First-principles data

R-3c Fe2O3(0001)/P3_121 AlPO4(0001) heterostructure / r2SCAN+rVV10 with HSE06 band edges / VBM of the film relative to the substrate: 1.70 eV / CBM of the film relative to the substrate: -2.70 eV
F-43m HoAuSn(110)/F-43m InP(110) heterostructure / r2SCAN+rVV10 with HSE06 band edges (remark: 4f levels left out) / VBM of the film relative to the substrate: 1.15 eV / CBM of the film relative to the substrate: -0.192 eV
P2_13 RuSi(110)/Pbam PbZrO3(100) heterostructure / r2SCAN+rVV10 with HSE06 band edges / VBM of the film relative to the substrate: 1.26 eV / CBM of the film relative to the substrate: -1.58 eV
Fm-3m PbSe(110)/Ia-3 Lu2O3(110) heterostructure / r2SCAN+rVV10 with HSE06 band edges / VBM of the film relative to the substrate: 2.41 eV / CBM of the film relative to the substrate: -3.00 eV
Pm-3m CsHgF3(100)/R-3m BaNiF6(11-20) heterostructure / r2SCAN+rVV10 with HSE06 band edges / VBM of the film relative to the substrate: 2.73 eV / CBM of the film relative to the substrate: 1.08 eV
P3_121 AlPO4(0001)/R-3c Al2O3(0001) heterostructure / r2SCAN+rVV10 with HSE06 band edges / VBM of the film relative to the substrate: -0.932 eV / CBM of the film relative to the substrate: -1.29 eV
I-42d ZnSnAs2(110)/P4_2/nmc Zn3P2(100) heterostructure / r2SCAN+rVV10 with HSE06 band edges / VBM of the film relative to the substrate: 0.0665 eV / CBM of the film relative to the substrate: -0.461 eV
Pca2_1 ZrO2(110)/R-3c NdAlO3(11-20) heterostructure / r2SCAN+rVV10 with HSE06 band edges (remark: 4f levels left out) / VBM of the film relative to the substrate: -0.735 eV / CBM of the film relative to the substrate: -0.910 eV